{"formula": "orthorhombic-I ZrO2", "sg": "Pbca", "case": "(001) surface, ending in O over Zr", "xc": "r2SCAN", "surface relaxation Δz of the outer O atoms (relative to the slab center, outward positive) [Å]": -0.10}